Calculations on green phase BaCuHo$_{2}$O$_{5}$ with r²SCAN yield a single-axis rms displacement u$_{rms}$ (Ba, 298 K) of 0.083 Å, a single-axis rms displacement u$_{rms}$ (Ho, 298 K) of 0.060 Å, a single-axis rms displacement u$_{rms}$ (Cu, 298 K) of 0.067 Å and a single-axis rms displacement u$_{rms}$ (O, 298 K) of 0.080 Å.
With r²SCAN, we obtain for Ta$_{4}$Ni$_{2}$N (tantalum nickel nitride) [No. 227] a single-axis rms displacement u$_{rms}$ (Ta, 298 K) of 0.055 Å, a single-axis rms displacement u$_{rms}$ (Ni, 298 K) of 0.067 Å and a single-axis rms displacement u$_{rms}$ (N, 298 K) of 0.059 Å.
Calculations on La3VO6 [Cmc21] with r2SCAN+U yield a single-axis rms displacement u$_{rms}$ (La, 298 K) of 0.075 Å, a single-axis rms displacement u$_{rms}$ (V, 298 K) of 0.076 Å and a single-axis rms displacement u$_{rms}$ (O, 298 K) of 0.093 Å.
Calculations on K$_{2}$Mn$_{3}$Cl$_{8}$ (potassium manganese chloride) [No. 12] with r2SCAN+U+rVV10 yield a single-axis rms displacement u$_{rms}$ (K, 298 K) of 0.164 Å, a single-axis rms displacement u$_{rms}$ (Mn, 298 K) of 0.141 Å and a single-axis rms displacement u$_{rms}$ (Cl, 298 K) of 0.152 Å.